* Ba1 Ca1 Mg1 O8 Sn2 Sr1 [P3m1]: DFT-r2SCAN (remark: doubtful) directional harmonic mean hole mass ⟨1/m$_h$*⟩⁻¹ 1.848 m0